At the ωB97X-D3(BJ) level, gaseous Ga(CF3)3⁺ (doublet, cation of: tris(trifluoromethyl)gallium) shows a zero-point energy E_ZP of 1.135 eV.